Task: estimate the DFT (r2SCAN) result for Ti solute atom at an Ag lattice site, coherent TB on (111), in elemental silver (space group Fm-3m, cubic) (remark: this method missed its lab check).
Answer: change in the fault energy per 1% of sites (estimated for a dilute random solution) 1.3 mJ/m²